the reaction Ru(C2H5)(Cp)* → Ru(C2H5)* + (Cp)* on Ru(10-15)
functional: r2SCAN+rVV10//rev-vdW-DF2
remark: this method puts whole depositions too far uphill
surface reaction energy ΔE, each adsorbate in its own cell: -0.48 eV